First-principles data

Formula & Case & Functional & Remark & Result \\
\hline
MgCp2 adsorbed on bare β-Ga2O3(010) & coverage 0.73 per nm², intact & ωB97M-V//r2SCAN+rVV10 & not checked against measurements; partly dissociated, with a bond stretched by over 18%; the surface is metastable, as it has a lower form & binding energy to the surface (negative if bound) -3.32 eV \\
HCl adsorbed on amorphous Si$_{3}$N$_{4}$ (F: 4.3 nm⁻², NH: 4.3 nm⁻²) & coverage 0.86 per nm², intact & rev-vdW-DF2//r2SCAN+rVV10 & not checked against measurements; one small patch, and a learned potential made the glass; the surface is metastable, as it has a lower form & binding energy to the surface (negative if bound) -0.45 eV \\
NH$_{3}$ adsorbate on a clean InP(110) substrate & coverage 0.68 per nm², intact & HSE06-D3//r2SCAN+rVV10 & the same calculation in r2SCAN+rVV10 missed its lab check & binding energy to the surface (negative if bound) -1.27 eV \\
CH$_{2}$NH on the Si-terminated (111) surface of NiSi$_{2}$ & - & rev-vdW-DF2 & this method missed its lab check & ΔE$_{ads}$ (negative for stable adsorption) -1.42 eV; formation energy (gas-phase references: CH$_{4}$, NH$_{3}$, H$_{2}$) 0.98 eV \\
atomic Cl adsorbed on α-quartz SiO2(10-10) with 7.6 vicinal silanols per nm² & coverage 0.76 per nm² & r2SCAN+rVV10 & this method missed its lab check & binding energy to the surface (negative if bound) -0.47 eV; adsorption energy referenced to half a gas-phase Cl$_{2}$ molecule 0.84 eV \\
adsorbed CO on amorphous Al$_{2}$O$_{3}$ at an OH coverage of 7.2 groups per nm² & coverage 0.90 per nm², intact & RPBE-D3//r2SCAN+rVV10 & not checked against measurements; one small patch, and a learned potential made the glass; the surface is metastable, as it has a lower form & binding energy to the surface (negative if bound) -0.31 eV \\
CH$_{3}$ adsorbed on a (0001) ruthenium surface already carrying 1.9 ethylcyclopentadienyl ligands per square nanometer & 1.59 nm² cell & r2SCAN+rVV10//rev-vdW-DF2 & the same calculation in rev-vdW-DF2 missed its lab check on clean surfaces & ΔE$_{ads}$ (negative for stable adsorption) -2.22 eV \\
acetylacetone (enol) adsorbed on amorphous HfO2 with 6.7 OH per nm² & coverage 0.84 per nm², intact & RPA+rSE@PBEsol//r2SCAN+rVV10 & not checked against measurements; one small patch, and a learned potential made the glass & binding energy to the surface (negative if bound) -1.41 eV \\
COS on an unpassivated Si(100) wafer surface, p(2×2) with buckled dimers & coverage 0.85 per nm², intact & HSE06-D3//r2SCAN+rVV10 & the same calculation in r2SCAN+rVV10 missed its lab check; partly dissociated, with a bond stretched by over 18% & binding energy to the surface (negative if bound) -1.95 eV \\
NO on the clean Ti-terminated TiN(111) surface & coverage 1.08 per nm², intact & RPBE & the same calculation in r2SCAN+rVV10 missed its lab check; the slab's magnetism is unchecked & binding energy to the surface (negative if bound) -4.49 eV \\
SiI3OC(CH3)(CHC(CH3)(O)) adsorbed on Ru/Si-terminated CsCl-type RuSi(110) & - & optB88-vdW//rev-vdW-DF2 & the same calculation in rev-vdW-DF2 missed its lab check; a lower, chelated state may have been missed & ΔE$_{ads}$ (negative for stable adsorption) -1.74 eV; ΔE$_{f}$ (references: CH$_{4}$(g), H$_{2}$O(g), SiH$_{4}$(g), HI(g), H$_{2}$(g)) 0.95 eV \\
HCOOH adsorbate on a clean MgO(100) substrate & coverage 0.71 per nm², intact & r2SCAN+rVV10 & at best metastable, as a reacted form is lower in r2SCAN+rVV10 & binding energy to the surface (negative if bound) -0.63 eV \\